Calculated properties

C4H8ClCuOS in P21/c was studied in r2SCAN+rVV10, where its slope of Eg versus pressure equals 18.9 meV/GPa, its computed V(dE_g/dV) equals -0.32 eV, its computed rate of change of the minimum vertical gap with the natural logarithm of volume equals -0.37 eV and its bulk modulus under hydrostatic loading equals 16.7 GPa.
Within DFT-r2SCAN, PbDyCuSe3 in Pnma (remark: 4f levels left out) is found to have a slope of Eg versus pressure of -8.3 meV/GPa, a computed V(dE_g/dV) of 0.43 eV, a computed rate of change of the minimum vertical gap with the natural logarithm of volume of -0.61 eV and a bulk modulus under hydrostatic loading of 52.6 GPa.
Th(SO4)(OH)2 in Pnma was studied in DFT-r2SCAN, where its slope of Eg versus pressure equals 58.8 meV/GPa, its computed V(dE_g/dV) equals -2.91 eV, its computed rate of change of the minimum vertical gap with the natural logarithm of volume equals -2.76 eV and its bulk modulus under hydrostatic loading equals 49.4 GPa.
Within DFT-r2SCAN, CuGa3P2Se2 in P-4m2 is found to have a slope of Eg versus pressure of 75.5 meV/GPa, a computed V(dE_g/dV) of -5.92 eV, a computed rate of change of the minimum vertical gap with the natural logarithm of volume of -5.92 eV and a bulk modulus under hydrostatic loading of 78.5 GPa.
Within DFT-r2SCAN, La3Si2O8Cl in C2/c is found to have a slope of Eg versus pressure of 61.7 meV/GPa, a computed V(dE_g/dV) of -6.50 eV, a computed rate of change of the minimum vertical gap with the natural logarithm of volume of -6.28 eV and a bulk modulus under hydrostatic loading of 105 GPa.
LiV3O8 in P21/m was studied in DFT-r2SCAN, where its slope of Eg versus pressure equals 13.5 meV/GPa, its computed V(dE_g/dV) equals -0.75 eV, its computed rate of change of the minimum vertical gap with the natural logarithm of volume equals -0.25 eV and its bulk modulus under hydrostatic loading equals 55.6 GPa.
ScGaO3 in P63cm was studied in DFT-r2SCAN, where its slope of Eg versus pressure equals 31.2 meV/GPa, its computed V(dE_g/dV) equals -6.16 eV, its computed rate of change of the minimum vertical gap with the natural logarithm of volume equals -7.60 eV and its bulk modulus under hydrostatic loading equals 198 GPa.
Within r2SCAN+rVV10, Cs3Y2I9 in P63/mmc is found to have a slope of Eg versus pressure of -207 meV/GPa, a computed V(dE_g/dV) of 2.56 eV, a computed rate of change of the minimum vertical gap with the natural logarithm of volume of 2.56 eV and a bulk modulus under hydrostatic loading of 12.4 GPa.
ZnSe in R3m was studied in DFT-r2SCAN, where its slope of Eg versus pressure equals 65.9 meV/GPa, its computed V(dE_g/dV) equals -4.29 eV, its computed rate of change of the minimum vertical gap with the natural logarithm of volume equals -4.29 eV and its bulk modulus under hydrostatic loading equals 65.1 GPa. Experiment gives ZnSe (F-43m) a bulk modulus of 61.8 GPa. Experiment gives ZnSe (zinc-blende, F-43m) a pressure slope of the gap of 71.7 meV/GPa (298 K, direct gap, linear coefficient of quadratic fit, optical absorption).
Ba2SiP2 in P21/c was studied in r2SCAN+rVV10, where its slope of Eg versus pressure equals -11.5 meV/GPa, its computed V(dE_g/dV) equals 0.49 eV, its computed rate of change of the minimum vertical gap with the natural logarithm of volume equals 0.44 eV and its bulk modulus under hydrostatic loading equals 43.1 GPa.
LuScO3 in P63/mmc was studied in DFT-r2SCAN, where its slope of Eg versus pressure equals 1.6 meV/GPa, its computed V(dE_g/dV) equals -0.27 eV, its computed rate of change of the minimum vertical gap with the natural logarithm of volume equals -0.40 eV and its bulk modulus under hydrostatic loading equals 170 GPa.
ordered CaSe0.5S0.5 in P4/mmm was studied in DFT-r2SCAN, where its slope of Eg versus pressure equals -41.3 meV/GPa, its computed V(dE_g/dV) equals 2.32 eV, its computed rate of change of the minimum vertical gap with the natural logarithm of volume equals 2.32 eV and its bulk modulus under hydrostatic loading equals 56.2 GPa.
BaVAsO6 in P312 was studied in DFT-r2SCAN, where its slope of Eg versus pressure equals -4.9 meV/GPa, its computed V(dE_g/dV) equals 0.51 eV, its computed rate of change of the minimum vertical gap with the natural logarithm of volume equals 0.51 eV and its bulk modulus under hydrostatic loading equals 104 GPa.
Within DFT-r2SCAN, Dy3CuGeSe7 in P63 (remark: 4f levels left out) is found to have a slope of Eg versus pressure of 21.6 meV/GPa, a computed V(dE_g/dV) of -1.17 eV, a computed rate of change of the minimum vertical gap with the natural logarithm of volume of -1.24 eV and a bulk modulus under hydrostatic loading of 53.9 GPa.
Within DFT-r2SCAN, Cs2MgH4 in I4/mmm is found to have a slope of Eg versus pressure of 115 meV/GPa, a computed V(dE_g/dV) of -1.93 eV, a computed rate of change of the minimum vertical gap with the natural logarithm of volume of -0.26 eV and a bulk modulus under hydrostatic loading of 16.8 GPa.
Within DFT-r2SCAN, BaGeTeO6 in P312 is found to have a slope of Eg versus pressure of 50.1 meV/GPa, a computed V(dE_g/dV) of -5.03 eV, a computed rate of change of the minimum vertical gap with the natural logarithm of volume of -5.40 eV and a bulk modulus under hydrostatic loading of 100 GPa.